First-principles data

crystal & case & theory & remark & result \\
\hline
m-ZrO$_2$ (P21/c) & +3% biaxial strain relative to the polar phase's (011) plane, lowest-energy orientation for this phase & HSE06 on r2SCAN+rVV10 geometries & not checked against measurements & calculated band gap E$_g$ 5.42 eV \\
(010) 180° DW in polar Pca21-phase HfO$_2$ & Pbca-type wall configuration (polar layers in register, tetragonal pattern reversed) at a biaxial strain of -2% across the polar axis & r2SCAN+rVV10 & not checked against measurements & calculated band gap E$_g$ (of a single domain, on the supercell's k-mesh) 4.97 eV; calculated band gap E$_g$ (with the walls, on the supercell's k-mesh) 4.90 eV; valence band edge relative to the single-domain value -0.02 eV; CBM relative to the single-domain CBM -0.09 eV \\
tetragonal (P42/nmc) phase of HfO$_2$ doped with Ba on 3.12% of cation sites, with 1.56% of the O sites vacant for charge compensation & polar-phase (001) in-plane lattice, ε$_∥$ = -2%, this phase in its lowest-energy epitaxial orientation, single quasirandom Hf$_{31}$BaO$_{63}$ supercell & r2SCAN & not checked against measurements; the tetragonal cell is distorted, and is tetragonal only on average & calculated band gap E$_g$ (counting any defect levels) 4.67 eV \\
h-BN-like AlN with 25% Sc substitution on the cation sublattice, layers constrained to be planar & in-plane cell vectors of the wurtzite phase's (0001) plane scaled by +1% biaxial strain, one special quasi-random Al$_{36}$Sc$_{12}$N$_{48}$ cell & r2SCAN & the same calculation in HSE06 missed its lab check & calculated band gap E$_g$ (counting any defect levels) 2.04 eV \\
rocksalt-structured MgO/BeO superlattice with (110) interfaces & alternating 7 and 1 cation layers, zero stress, space group Pm & DD-PBE0 on r2SCAN+rVV10 geometries & not checked against measurements & calculated band gap E$_g$ 8.05 eV \\
aluminum- and titanium-doped Pca2_1 HfO$_2$ with the two dopants on 6.25% and 3.12% of the cation sites respectively and 1.56% of the O sites vacant for charge compensation & cell relaxed to zero stress, single Hf$_{29}$Al$_2$TiO$_{63}$ SQS, lowest-energy polarization inversion path found with no imposed uniformity, 32 f.u. & HSE06 on r2SCAN+rVV10 geometries & the saddle is unconfirmed & calculated band gap E$_g$ (at the transition state) 4.93 eV \\
monoclinic (P21/c) HfO2 with N on 3.12% of the anion sites and compensating vacancies on 1.56% of the O sites & clamped to the polar phase's (111) plane at 0% biaxial strain, in its own lowest orientation, Hf32O61N2 cell & r2SCAN & not checked against measurements; the monoclinic phase is strongly distorted & calculated band gap E$_g$ (counting any defect levels) 3.90 eV \\
brookite TiO2 with 2 Sr for Ti and 2 O vacancies in 8 formula units & most favorable arrangement found, P21 symmetry, no external stress & HSE06 on r2SCAN+rVV10 geometries & not checked against measurements; the brookite cell is probably only metastable; the brookite cell is partly reconstructed; the brookite cell's phonons weren't tested & calculated band gap E$_g$ 4.49 eV \\
polar orthorhombic (Pca21) HfO2 with Si on 6.25% of the cation sites & (001) film at -2% biaxial strain, one quasi-random Hf30Si2O64 cell, lowest unconstrained path found for polarization reversal in 32 formula units & HSE06 on r2SCAN+rVV10 geometries & the saddle is unconfirmed & calculated band gap E$_g$ (at the transition state) 6.12 eV \\
wz-GaN with a cation-site Sc concentration of 41.7% & biaxially strained (-2%) (0001) film, single Ga$_{28}$Sc$_{20}$N$_{48}$ SQS, coherent polarization reversal through the layered hexagonal phase & HSE06 on r2SCAN+rVV10 geometries & - & calculated band gap E$_g$ (at the transition state) 3.30 eV \\
yttrium- and cerium-doped Pca2_1 ZrO$_2$ with the two dopants on 12.5% and 6.25% of the cation sites respectively and 3.12% of the O sites vacant for charge compensation & no applied stress, one SQS realization with cell contents Zr$_{26}$Y$_4$Ce$_2$O$_{62}$ & HSE06 & not checked against measurements; the polar phase is strongly distorted & calculated band gap E$_g$ (counting any defect levels) 3.74 eV \\
La-doped m-ZrO$_2$ (P21/c), 6.25 cat% La, with 1.56% compensating O vacancies & polar-phase (001) in-plane lattice, ε$_∥$ = 0%, this phase in its lowest-energy epitaxial orientation, single quasirandom Zr$_{30}$La$_2$O$_{63}$ supercell & HSE06 on r2SCAN+rVV10 geometries & not checked against measurements & calculated band gap E$_g$ (counting any defect levels) 5.04 eV \\
layered hexagonal (held flat) Al0.67Sc0.33N with Mg on 2.08% of the cation sites and O on 2.08% of the anion sites & stress-free, one quasi-random Al31Sc16MgN47O cell & r2SCAN+rVV10 & the same calculation in HSE06 missed its lab check & calculated band gap E$_g$ (counting any defect levels) 2.03 eV \\
layered hexagonal (held flat) Al0.83Sc0.17N with Y on 8.33% of the cation sites & stress-free, one quasi-random Al36Sc8Y4N48 cell & HSE06 on r2SCAN+rVV10 geometries & this method missed its lab check & calculated band gap E$_g$ (counting any defect levels) 3.00 eV \\
a parallel bilayer of InSe in AbbA BccB stacking & under a vertical pressure of 2 GPa, sites lettered from the bottom, anions in capitals & HSE06 on r2SCAN+rVV10 geometries & not checked against measurements & calculated band gap E$_g$ 1.73 eV \\
a (111) superlattice of perovskite SrTiO3 and SrZrO3 & 2 and 2 cation planes in turn, stress-free, space group Pc & DD-PBE0 on r2SCAN+rVV10 geometries & not checked against measurements & calculated band gap E$_g$ 4.29 eV \\
Ce-doped rutile TiO$_2$ (3 Ce replacing Ti in 8 formula units) & single stress-free SQS cell, C2 & DD-PBE0 on r2SCAN+rVV10 geometries & not checked against measurements & calculated band gap E$_g$ 3.24 eV \\
wurtzite MgO with 2 Be for Mg in 16 formula units & configuration: lowest-energy found, stress: none, space group: Pm & HSE06 on r2SCAN+rVV10 geometries & not checked against measurements; the wurtzite cell's phonons weren't tested & calculated band gap E$_g$ 5.19 eV \\
tetragonal (P42/nmc) phase of ZrO$_2$ doped with Al on 6.25% of cation sites, with 1.56% of the O sites vacant for charge compensation & polar-phase (001) in-plane lattice, ε$_∥$ = -2%, this phase in its lowest-energy epitaxial orientation, single quasirandom Zr$_{30}$Al$_2$O$_{63}$ supercell & r2SCAN+rVV10 & not checked against measurements & calculated band gap E$_g$ (counting any defect levels) 4.37 eV \\
polar orthorhombic (Pca2_1) ZrO$_2$, Sc on 6.25% of cation sites, compensating O vacancies on 1.56% of O sites, uncompensated O vacancies on 1.56% of O sites & no applied stress, one SQS realization with cell contents Zr$_{30}$Sc$_2$O$_{62}$ & PBEsol & not checked against measurements & calculated band gap E$_g$ (counting any defect levels) 1.32 eV \\
anatase TiO$_2$ with 2 Ti replaced by Si in a supercell of 8 formula units & single SQS, zero stress, space group C2/m & HSE06 on r2SCAN+rVV10 geometries & not checked against measurements & calculated band gap E$_g$ 3.49 eV \\
polar orthorhombic (Pca21) HfO$_2$ with Mn on 3.12% of the cation sites and compensating vacancies on 1.56% of the O sites & no applied stress, one SQS realization with cell contents Hf$_{31}$MnO$_{63}$ & HSE06 on r2SCAN+rVV10 geometries & not checked against measurements & calculated band gap E$_g$ (counting any defect levels) 3.68 eV \\
polar orthorhombic (Pca21) HfO$_2$ with Ti on 3.12% of the cation sites & no applied stress, one SQS realization with cell contents Hf$_{31}$TiO$_{64}$ & HSE06 & not checked against measurements & calculated band gap E$_g$ (counting any defect levels) 4.78 eV \\
monoclinic HfO$_2$, space group P21/c, with Ti substituted on 6.25% of the cation sublattice & polar-phase (111) in-plane lattice, ε$_∥$ = +1%, this phase in its lowest-energy epitaxial orientation, single quasirandom Hf$_{30}$Ti$_2$O$_{64}$ supercell & PBEsol & not checked against measurements; the monoclinic phase is strongly distorted & calculated band gap E$_g$ (counting any defect levels) 3.30 eV \\